At the LAK on r²SCAN geometries level, an O atom (bonded to 3 In; 2.97 Å from the defect) at an O vacancy holding one H (charge +1; as H on metal; the missing O was bonded to 3 In; nearest metals In at 2.2 Å, In at 2.5 Å, In at 2.6 Å, In at 2.8 Å and Ga at 3.0 Å) in amorphous In-Ga-O with In:Ga = 3:1 (remark: such values missed their lab check; a learned potential made the glass) shows a nuclear quadrupole coupling constant C_Q of ¹⁷O of 4.65 MHz.
At the r2SCAN level, an O atom (bonded to 1 In and 2 Ga; to 2 Ga without the defect; 2.67 Å from the defect) at interstitial H (charge -1; as H on metal; nearest metals In at 1.7 Å, Ga at 2.3 Å, Ga at 2.7 Å, Ga at 2.9 Å and Ga at 3.0 Å) in amorphous In-Ga-O with In:Ga = 1:5 (remark: such values missed their lab check; a learned potential made the glass; usually not the lowest form at this charge; includes a lasting rearrangement of the glass) shows a nuclear quadrupole coupling constant C_Q of ¹⁷O of 5.28 MHz and an asymmetry parameter η of the electric field gradient tensor of 0.26.
At the HSE06 on r²SCAN geometries level, an O atom (bonded to 3 Ga; 3.56 Å from the defect) at interstitial H (charge +1; as a hydroxyl; nearest metals Ga at 2.3 Å, Zn at 2.3 Å, Ga at 2.4 Å, Ga at 2.5 Å and In at 2.8 Å) in amorphous In-Ga-Zn oxide (In:Ga:Zn = 1:4:1) (remark: such values missed their lab check; a learned potential made the glass) shows a nuclear quadrupole coupling constant C_Q of ¹⁷O of 6.45 MHz.
At the r2SCAN level, an O atom (bonded to 3 In and 1 Ga; 3.72 Å from the defect) at an O vacancy (charge +2; the missing O was bonded to 3 In and 1 Ga; nearest metals In at 2.3 Å, Ga at 2.4 Å, In at 2.6 Å, In at 2.8 Å and In at 3.8 Å) in amorphous In-Ga-O with In:Ga = 1:1 (remark: such values missed their lab check; a learned potential made the glass) shows a nuclear quadrupole coupling constant C_Q of ¹⁷O of 4.13 MHz and an asymmetry parameter η of the electric field gradient tensor of 0.67.
At the r2SCAN level, an O atom (bonded to 1 Ga and 2 Zn at 1.79 to 1.94 Å) in amorphous Ga-Zn-O with Ga:Zn = 1:1 (undefected host, quenched structure no. 6) (remark: such values missed their lab check; a learned potential made the glass) shows a nuclear quadrupole coupling constant C_Q of ¹⁷O of 4.50 MHz and an asymmetry parameter η of the electric field gradient tensor of 0.62.
According to HSE06 on r²SCAN geometries, an O atom (bonded to 2 In and 1 Zn at 1.98 to 2.15 Å) in amorphous In-Zn oxide (In:Zn = 2:1) (defect-free, quenched sample 4) (remark: such values missed their lab check; a learned potential made the glass) has a nuclear quadrupole coupling constant C_Q of ¹⁷O of 4.13 MHz.
At the LAK on r²SCAN geometries level, an O atom (bonded to 3 In and 1 Ga; 2.73 Å from the defect) (the higher in coupling of 2 such) at an O vacancy (charge +2; the missing O was bonded to 4 In; nearest metals In at 2.2 Å, In at 2.6 Å, In at 2.7 Å, In at 3.1 Å and In at 3.6 Å) in a-InGaZnO (In:Ga:Zn = 3:1:1) (remark: such values missed their lab check; a learned potential made the glass) shows a nuclear quadrupole coupling constant C_Q of ¹⁷O of -2.52 MHz.
At the r2SCAN level, an O atom (bonded to 4 In; to 3 In without the defect; 3.06 Å from the defect) at an O vacancy (charge +2; the missing O was bonded to 4 In; nearest metals In at 1.8 Å, In at 2.4 Å, In at 2.9 Å, In at 3.0 Å and Zn at 3.2 Å) in amorphous In-Zn-O with In:Zn = 5:1 (remark: such values missed their lab check; a learned potential made the glass) shows a nuclear quadrupole coupling constant C_Q of ¹⁷O of -2.34 MHz and an asymmetry parameter η of the electric field gradient tensor of 0.56.
At the r2SCAN level, an O atom (bonded to 2 Ga and 1 Zn; to 3 Ga and 1 Zn without the defect; 2.33 Å from the defect) at an O vacancy with one H 3.9 Å away (charge -1; as H on metal; the missing O was bonded to 2 Ga and 2 Zn; the metals nearest to the vacant site are Ga at 1.4 Å, Ga at 1.7 Å, Ga at 2.1 Å, Ga at 3.0 Å and Ga at 3.6 Å) in amorphous Ga-Zn-O with Ga:Zn = 5:1 (remark: such values missed their lab check; a learned potential made the glass; metals trap two of the electrons) shows a nuclear quadrupole coupling constant C_Q of ¹⁷O of 5.22 MHz and an asymmetry parameter η of the electric field gradient tensor of 0.53.
According to LAK on r²SCAN geometries, an O atom (bonded to 1 In and 3 Zn; 3.18 Å from the defect) at an O vacancy holding two H (charge 0; as two H on metals; the missing O was bonded to 2 In and 2 Zn; nearest metals Zn at 1.9 Å, In at 2.4 Å, Zn at 2.6 Å, In at 2.8 Å and Zn at 3.0 Å) in amorphous In-Zn-O with In:Zn = 1:2 (remark: such values missed their lab check; a learned potential made the glass) has a nuclear quadrupole coupling constant C_Q of ¹⁷O of -2.22 MHz.
At the r2SCAN level, an O atom (bonded to 4 Zn at 1.93 to 2.04 Å) in amorphous Ga-Zn-O with Ga:Zn = 1:5 (undefected host, quenched structure no. 5) (remark: such values missed their lab check; a learned potential made the glass) shows a nuclear quadrupole coupling constant C_Q of ¹⁷O of 1.70 MHz and an asymmetry parameter η of the electric field gradient tensor of 0.32.
At the r2SCAN level, an O atom (bonded to 4 In at 2.13 to 2.46 Å) in a-InGaZnO (In:Ga:Zn = 10:1:1) (undefected host, quenched structure no. 7) (remark: such values missed their lab check; a learned potential made the glass) shows a nuclear quadrupole coupling constant C_Q of ¹⁷O of -3.84 MHz and an asymmetry parameter η of the electric field gradient tensor of 0.72.
At the r2SCAN level, an O atom (bonded to 2 Ga and 1 Zn at 1.85 to 1.97 Å) in amorphous Ga-Zn-O with Ga:Zn = 2:1 (undefected host, quenched structure no. 5) (remark: such values missed their lab check; a learned potential made the glass) shows a nuclear quadrupole coupling constant C_Q of ¹⁷O of 5.24 MHz and an asymmetry parameter η of the electric field gradient tensor of 0.14.
At the r2SCAN level, an O atom (bonded to 3 In at 2.08 to 2.17 Å) in In2O3 with an amorphous structure (undefected host, quenched structure no. 6) (remark: such values missed their lab check; a learned potential made the glass) shows a nuclear quadrupole coupling constant C_Q of ¹⁷O of 3.85 MHz and an asymmetry parameter η of the electric field gradient tensor of 0.05.
According to r2SCAN, an O atom (bonded to 2 In and 1 Ga; 2.65 Å from the defect) at an O vacancy holding one H (charge -1; as H on metal; the missing O was bonded to 2 In and 2 Ga; nearest metals In at 1.6 Å, In at 2.0 Å, Ga at 2.2 Å, Ga at 3.0 Å and Ga at 3.3 Å) in amorphous In-Ga-O with In:Ga = 2:1 (remark: such values missed their lab check; a learned potential made the glass; it may ionize in a larger cell; metals trap two of the electrons, and in HSE06 such forms are almost never as stable as charge +1; includes a lasting rearrangement of the glass) has a nuclear quadrupole coupling constant C_Q of ¹⁷O of 3.04 MHz and an asymmetry parameter η of the electric field gradient tensor of 0.63.
At the r2SCAN level, an O atom (bonded to 2 In and 2 Zn; 3.10 Å from the defect) at an O vacancy (charge +2; the missing O was bonded to 2 In and 2 Zn; nearest metals In at 2.4 Å, In at 2.5 Å, Zn at 2.6 Å, Zn at 2.6 Å and Zn at 3.4 Å) in amorphous In-Zn-O with In:Zn = 1:5 (remark: such values missed their lab check; a learned potential made the glass) shows a nuclear quadrupole coupling constant C_Q of ¹⁷O of 2.66 MHz and an asymmetry parameter η of the electric field gradient tensor of 0.04.